Within LDA, a neutral gallium vacancy (next to 4 N) in trigonal Ga2NP in P3m1, #156 (supercell size: 32 atoms) (remark: doubtful: the moment doesn't fit the electron count, so bands are partly filled on this k-mesh) is found to have a net spin moment of the cell of 1.749 μB and a largest spin moment on one atom of 0.178 μB.